Calculated properties

Crystal & Space group & System & Functional & Remark & Result \\
\hline
La2PtAl & R3m & (11-20) surface, 11.3 Å film & HSE12 & - & WF 3.25 eV \\
Cd$_7$S$_2$Se$_6$Zn & #6 & neutral sulfur vacancy defect (next to 4 Cd), relative to the pure elements, supercell of 32 atoms & DFT (PBEsol) & - & energy of formation 2.64 eV \\
Ag$_8$Ge & #139 & (100)-oriented surface, 17.2 Å thin film & DFT (PBEsol) & - & WF 4.23 eV \\
KRhTe2 & P-3m1 & (10-10) surface, 7.1 Å film & DFT (r2SCAN) & - & surface energy 0.48 J/m2 \\
PtRh$_3$ & #139 & neutral rhodium vacancy defect (site 2 of 2), periodic cell with 32 atoms & r²SCAN+D3(BJ) & - & density of electronic states g(E) within roughly 0.4 eV on either side of the Fermi level 1.429 states/eV per atom \\
Ag$_3$Al$_2$Cu & #99 & (110)-oriented surface, 6.4 Å thin film & DFT (r2SCAN) & - & WF 4.34 eV \\
Sn$_2$Ta & #181 & (0001)-oriented surface, 7.4 Å thin film & HSEsol+SOC & doubtful: it includes the strain energy of another functional's geometry & surface energy 1.55 J/m2 \\
CdMg$_3$SeTe$_3$ & #38 & - & hybrid DFT (HSE06) & - & hole effective mass (harmonic mean over directions) 0.405 mₑ; excess enthalpy over a mechanical mixture of Amm2 Cd$_4$SeTe$_3$ and Amm2 Mg$_4$SeTe$_3$ 8.614 meV per atom \\